{"formula": "TiMo", "sg": "No. 221", "xc": "WC", "electronic DOS in a window of about ±0.2 eV centered on the Fermi energy [states/eV per atom]": 1.765, "Fermi-surface average of vF [10⁵ m/s]": 4.176}
{"formula": "Ag6InSn", "sg": "No. 123", "case": "biaxially strained by -1.5% in the (001) plane", "xc": "DFT (LDA)", "electronic DOS in a window of about ±0.2 eV centered on the Fermi energy [states/eV per atom]": 0.303}
{"formula": "RuNbO4", "sg": "Cmmm", "case": "+2.25% shear strain between [100] and [010]", "xc": "DFT (LDA)", "electronic DOS in a window of about ±0.2 eV centered on the Fermi energy [states/eV per atom]": 0.670, "spin polarization around the Fermi energy [%]": -35.62, "largest atomic spin magnetic moment [μB]": 0.519}
{"formula": "alpha-tin", "xc": "revPBE", "remark": "doubtful", "electronic DOS in a window of about ±0.2 eV centered on the Fermi energy [states/eV per atom]": 0.085}
{"formula": "D022 tantalum trialuminide", "case": "pressure: 8 GPa", "xc": "SCAN", "electronic DOS in a window of about ±0.2 eV centered on the Fermi energy [states/eV per atom]": 0.114}
{"formula": "ScVPSb", "sg": "No. 186", "xc": "PW91", "remark": "doubtful", "electronic DOS in a window of about ±0.2 eV centered on the Fermi energy [states/eV per atom]": 0.344}
{"formula": "WSnS4", "sg": "No. 187", "case": "lattice parameters set to WReS4 values", "xc": "rVV10", "electronic DOS in a window of about ±0.2 eV centered on the Fermi energy [states/eV per atom]": 0.212}
{"formula": "Co3NiSi4", "sg": "No. 146", "case": "lattice parameters set to Co3PtSi4 values", "xc": "DFT (PBEsol)", "electronic DOS in a window of about ±0.2 eV centered on the Fermi energy [states/eV per atom]": 0.420}